DFT results

Compound  Symmetry  System  Functional  Remark  Result
cesium silver magnesium telluride CsAgMgTe2  #119  -  r2SCAN+rVV10  -  V/N 33 Å3/atom
calcium iridium nitride CaIrN  #123  -  r2SCAN+rVV10  -  V/N 16 Å3/atom
cesium gold sulfide CsAuS2  #127  -  r2SCAN+rVV10  -  mass density 5.75 g/cc; E_hull (compound itself excluded from the hull) -11 meV/atom; E_coh 3.40 eV atom⁻¹
Cu2Zr2Te5  P-3m1  no spin  r2SCAN meta-GGA  -  mass density 6.14 g/cc; E_coh 4.11 eV atom⁻¹; electronic DOS g(E_F) 0.215 per eV per atom
zirconium niobium beryllium silicide Zr3Nb2BeSi3  #193  -  a learned potential, on a structure that the potential relaxed and DFT didn't  -  MLIP-relaxed volume (no DFT relaxation) 16.36 Å3/atom; MLIP formation energy (MLIP-relaxed structure, no DFT relaxation) -0.714 eV atom⁻¹; machine-learned force field energy above the hull of competing phases (MLFF-optimised geometry, not optimised by DFT) 69 meV/atom
Ru-Ta-In compound Ru2TaIn  #225  -  r2SCAN meta-GGA  -  net spin moment 0.0 Bohr magnetons per atom
Li-Au-Sn compound LiAu2Sn  #59  -  linear response in r2SCAN  -  λ 0.52
Cs2MoSe4  Pnma  -  r2SCAN+rVV10  without LO-TO splitting  ω_max(Γ) 366 cm-1
calcium gold antimonide CaAuSb  #194  -  HSE06, intrinsic part, bands filled at 300 K  -  intrinsic spin Hall conductivity calculated with HSE06 109 ħ/e S/cm; HSE06 spin Hall conductivity with spin polarization parallel to the spin current 147 ħ/e S/cm
indium gallium oxide InGaO3  #161  -  r2SCAN meta-GGA  -  maximum eigenvalue of the hole effective-mass tensor 2.49 m₀; energy separation between the highest and second-highest valence bands at the VBM k-point 0.22 eV; minimum vertical separation between the two lowest conduction bands near the CBM 3.36 eV; minimum VB1–VB2 splitting over states near the VBM 0.00 eV
MgGePCl3  #6  -  r2SCAN+rVV10  -  V/N 25 Å3/atom
LiPdBi  F-43m  -  DFT (PBEsol)  -  ρ(300 K) for 8 nm × 8 nm wire 24.7 μΩ cm